At the DFT-PBE level, Ge3Si2Zr (I-4m2) shows a density of 4.149 g/cm3, a mean distance to the closest neighbouring atom of 2.474 Å, a cell parameter a of 4.007 Å, a cell length c of 18.21 Å and an avg. NN distance at the Zr site (4 neighbors) of 2.679 Å.
At the PBE+D3(BJ) level, AuSScSe (P3m1) shows a density of 6.221 g/cm3, a mean distance to the closest neighbouring atom of 2.489 Å, a cell parameter a of 4.218 Å and a Sc-site bond distance averaged over the first neighbor shell of 2.403 Å.
According to DFT-PBE, MoO9Re2 (Cmmm) has a density of 5.620 g/cm3, a mean distance to the closest neighbouring atom of 1.897 Å, a cell parameter a of 7.396 Å, a cell parameter along the b axis of 12.88 Å, a cell length c of 3.800 Å and an avg. NN distance at the Re site (6 neighbors) of 1.899 Å.
At the DFT-PBE level, CSi5 (P3m1) shows a density of 2.485 g/cm3, a mean distance to the closest neighbouring atom of 2.139 Å, a cell parameter a of 3.612 Å, a cell length c of 9.019 Å and an avg. NN distance at the C site (4 neighbors) of 2.099 Å.
According to DFT-PBE, Zr2MoSnTe8 (P2/m) has a density of 6.278 g/cm3, a mean distance to the closest neighbouring atom of 2.838 Å, a cell parameter a of 6.694 Å, a cell parameter along the b axis of 8.193 Å, a cell length c of 6.842 Å and a lattice parameter β (conventional cell) of 91.60 deg.
At the DFT (r2SCAN) level, HfO6Pb2Zr (Pmm2) shows a density of 9.004 g/cm3, a mean distance to the closest neighbouring atom of 2.135 Å, a cell parameter a of 4.124 Å, a cell parameter along the b axis of 8.253 Å, a cell length c of 4.227 Å and an avg. NN distance at the Pb site (4 neighbors) of 2.568 Å.
At the DFT-PBEsol level, CIn2PW2 (Amm2) shows a density of 10.66 g/cm3, a mean distance to the closest neighbouring atom of 2.421 Å, a cell parameter a of 3.021 Å, a cell parameter along the b axis of 2.997 Å, a cell length c of 22.04 Å and an avg. NN distance at the P site (2 neighbors) of 2.369 Å.
According to DFT-PBE, CsCuCl3 (Pm-3m) has a density of 4.070 g/cm3, a mean distance to the closest neighbouring atom of 2.696 Å, a cell parameter a of 4.980 Å and an avg. NN distance at the Cu site (6 neighbors) of 2.490 Å.
At the DFT (LDA) level, Cu9EuMg2 (P63/mmc) shows a density of 7.771 g/cm3, a mean distance to the closest neighbouring atom of 2.516 Å, a cell parameter a of 4.928 Å, a cell length c of 15.70 Å and an avg. NN distance at the Eu site (20 neighbors) of 3.099 Å.
According to DFT-PBEsol, CaMgO2 (Pmn21) has a density of 2.958 g/cm3, a mean distance to the closest neighbouring atom of 2.081 Å, a cell parameter a of 3.640 Å, a cell parameter along the b axis of 6.515 Å, a cell length c of 4.563 Å and an avg. NN distance at the Ca site (4 neighbors) of 2.266 Å.
At the PBE+D3(BJ) level, S2Si (P63/mmc) shows a density of 2.921 g/cm3, a mean distance to the closest neighbouring atom of 2.356 Å, a cell parameter a of 3.210 Å, a cell length c of 11.74 Å and a closest interatomic contact involving silicon of 2.356 Å. In experiments on S2Si (orthorhombic, Ibam), the density is 2.02 g/cm³.
According to DFT-PBEsol, Se6Sn7Te (C2/m) has a density of 6.298 g/cm3, a mean distance to the closest neighbouring atom of 2.975 Å, a cell parameter a of 18.50 Å, a cell parameter along the b axis of 4.245 Å, a cell length c of 10.37 Å and a lattice parameter β (conventional cell) of 112.0 deg.
At the DFT-PBEsol level, beta-Ge3N4 (P63/m) (started as P63) shows a density of 5.176 g/cm3, a mean distance to the closest neighbouring atom of 1.846 Å, a cell parameter a of 8.094 Å, a cell length c of 3.098 Å and a closest interatomic contact involving germanium of 1.843 Å. In the lab, it shows a = 8.028, c = 3.077 Å (β). In the lab, Ge3N4 (hexagonal) shows a density of 5.25 g/cm³ (powder, 298 K).
According to DFT-PBE, B2P3Sb (P3m1) has a density of 4.104 g/cm3, a mean distance to the closest neighbouring atom of 2.061 Å, a cell parameter a of 3.186 Å, a cell length c of 10.88 Å and an avg. NN distance at the Sb site (4 neighbors) of 3.045 Å.
At the DFT-PBE level, CaMg7Sn4 (P-43m) shows a density of 3.448 g/cm3, a mean distance to the closest neighbouring atom of 2.970 Å, a cell parameter a of 6.910 Å and an avg. NN distance at the Sn site (8 neighbors) of 2.993 Å.
According to DFT-PBE, As2CoFeNa2 (P-4m2) has a density of 4.874 g/cm3, a mean distance to the closest neighbouring atom of 2.555 Å, a cell parameter a of 3.908 Å, a cell length c of 6.927 Å and an avg. NN distance at the Fe site (4 neighbors) of 2.345 Å.
At the DFT-PBE level, KNaNbO6Sb (Pmmm) shows a density of 4.868 g/cm3, a mean distance to the closest neighbouring atom of 2.157 Å, a cell parameter a of 4.000 Å, a cell parameter along the b axis of 5.631 Å, a cell length c of 5.645 Å and an avg. NN distance at the Sb site (6 neighbors) of 1.999 Å.
According to rVV10, MoSe6Ti2 (C2/m) has a density of 5.627 g/cm3, a mean distance to the closest neighbouring atom of 2.563 Å, a cell parameter a of 18.21 Å, a cell parameter along the b axis of 3.490 Å, a cell length c of 6.181 Å and a lattice parameter β (conventional cell) of 90.11 deg.
At the DFT (r2SCAN) level, Al2PSb (P3m1) shows a density of 3.471 g/cm3, a mean distance to the closest neighbouring atom of 2.454 Å, a cell parameter a of 4.101 Å, a cell length c of 6.790 Å and an avg. NN distance at the Al site (4 neighbors) of 2.528 Å.
According to DFT-PBE, CoGePtSi (Pmn21) has a density of 10.29 g/cm3, a mean distance to the closest neighbouring atom of 2.400 Å, a cell parameter a of 3.508 Å, a cell parameter along the b axis of 5.412 Å, a cell length c of 6.033 Å and an avg. NN distance at the Co site (10 neighbors) of 2.626 Å.
At the PBE+D3(BJ) level, O8P2Te (C2/m) shows a density of 3.751 g/cm3, a mean distance to the closest neighbouring atom of 1.573 Å, a cell parameter a of 15.87 Å, a cell parameter along the b axis of 5.214 Å, a cell length c of 6.960 Å and a lattice parameter β (conventional cell) of 102.5 deg.
At the DFT (LDA) level, Ag3Pd (Cmmm) shows a density of 11.54 g/cm3, a mean distance to the closest neighbouring atom of 2.788 Å, a cell parameter a of 5.609 Å, a cell parameter along the b axis of 7.806 Å, a cell length c of 2.827 Å and an avg. NN distance at the Pd site (12 neighbors) of 2.797 Å.
At the DFT-PBE level, Br3KSr (P4/mbm) shows a density of 3.045 g/cm3, a mean distance to the closest neighbouring atom of 3.129 Å, a cell parameter a of 8.162 Å, a cell length c of 5.999 Å and an avg. NN distance at the Br site (2 neighbors) of 3.029 Å.
At the DFT-PBEsol level, Ag2CuSn (Pm) shows a density of 9.829 g/cm3, a mean distance to the closest neighbouring atom of 2.798 Å, a cell parameter a of 5.026 Å, a cell parameter along the b axis of 4.588 Å, a cell length c of 5.833 Å and a lattice parameter β (conventional cell) of 90.28 deg.
At the DFT (r2SCAN) level, C14 Laves phase Ru2Zr shows a density of 9.909 g/cm3, a mean distance to the closest neighbouring atom of 2.690 Å, a cell parameter a of 5.146 Å, a cell length c of 8.576 Å and an avg. NN distance at the Zr site (16 neighbors) of 3.068 Å. As measured, it has a = 5.144, c = 8.504 Å (C14).
According to DFT-PBEsol, GaInO3 (R3) has a density of 6.675 g/cm3, a mean distance to the closest neighbouring atom of 2.002 Å, a cell parameter a of 5.346 Å, a cell length c of 14.02 Å and an avg. NN distance at the In site (6 neighbors) of 2.198 Å.
At the r²SCAN+rVV10 level, C3Ge4Si4Zr3 (R3m) shows a density of 4.955 g/cm3, a mean distance to the closest neighbouring atom of 2.190 Å, a cell parameter a of 3.309 Å, a cell length c of 75.57 Å and a Zr-site bond distance averaged over the first neighbor shell of 2.852 Å.
According to DFT-PBE, Zr5TiN6 (P-3m1) has a density of 6.948 g/cm3, a mean distance to the closest neighbouring atom of 2.263 Å, a cell parameter a of 3.215 Å, a cell length c of 15.70 Å and an avg. NN distance at the Zr site (6 neighbors) of 2.286 Å.
At the DFT-PBE level, CaO3Ti (P4mm) shows a density of 3.543 g/cm3, a mean distance to the closest neighbouring atom of 1.963 Å, a cell parameter a of 3.771 Å and an avg. NN distance at the Ca site (4 neighbors) of 2.367 Å. In experiments on CaO3Ti (orthorhombic perovskite, Pnma), the density is 4.03 g/cm³ (from X-ray cell).
According to DFT-PBE, SrCaTiFeO6 (F-43m) has a density of 4.825 g/cm3, a mean distance to the closest neighbouring atom of 2.054 Å, a cell parameter a of 7.667 Å and an avg. NN distance at the Ti site (6 neighbors) of 1.952 Å.
According to DFT-PBEsol, BeTe (Fm-3m) has a density of 6.080 g/cm3, a mean distance to the closest neighbouring atom of 2.652 Å, a cell parameter a of 5.304 Å and a closest interatomic contact involving beryllium of 2.652 Å. Experiment gives BeTe (zincblende, F-43m) a density of 5.09 g/cm³ (calculated density).
According to DFT-PBEsol, CRuW (R3m) has a density of 14.28 g/cm3, a mean distance to the closest neighbouring atom of 2.105 Å, a cell parameter a of 2.894 Å, a cell length c of 14.28 Å and an avg. NN distance at the Ru site (3 neighbors) of 2.083 Å.